Calculated properties

tetragonal Ti3Mo2Co in P4/mmm / PBEsol / heat of formation -0.19 eV atom⁻¹
Ti2AgCuAl2 in P-6m2 / TM / heat of formation -0.20 eV atom⁻¹
tetragonal Ta2W2Mo in I4mm / LDA / heat of formation -0.15 eV atom⁻¹
tetragonal Ta4Pt in I4/m / OFR2 / heat of formation -0.28 eV atom⁻¹
tetragonal SrCuIn2Ge in I4mm / r2SCAN+SOC / heat of formation -0.42 eV atom⁻¹
HfTiSi2 in Amm2 / SG4 / heat of formation -0.91 eV atom⁻¹
rhombohedral ordered Sn0.125Ge0.875 in R3 / HSE06 (remark: doubtful: it includes the strain energy of another functional's geometry) / heat of formation 0.18 eV atom⁻¹
tetragonal TiGeSi in P4/mmm / optB88-vdW (remark: doubtful: it includes the strain energy of another functional's geometry) / heat of formation -0.13 eV atom⁻¹
tetragonal CaTiAu2Ge in I-4m2 / PET-OMat-S (machine-learned potential) / heat of formation -0.52 eV atom⁻¹
monoclinic Ba2HgO2Cl2 in C2/m / r2SCAN+D3(BJ) (remark: doubtful: it includes the strain energy of another functional's geometry) / heat of formation -2.38 eV atom⁻¹
ZrZnAl2 in P4/mmm / PET-OMat-S (machine-learned potential) / heat of formation -0.48 eV atom⁻¹
orthorhombic Zr2NbCo6Sn3 in Immm / HSE06 / heat of formation -0.49 eV atom⁻¹
orthorhombic CoRh3Fe2Ga2 in Fmmm / HSE06 / heat of formation -0.68 eV atom⁻¹
rhombohedral Ga5N3Sb2 in R3m / r2SCAN+SOC (remark: doubtful: it includes the strain energy of another functional's geometry) / heat of formation -0.20 eV atom⁻¹
tetragonal Ni2GeS4 in I-42m / vdW-DF-cx (remark: doubtful: it includes the strain energy of another functional's geometry) / heat of formation -0.37 eV atom⁻¹
cubic TaZr3C4 in Pm-3m / WC / heat of formation -0.89 eV atom⁻¹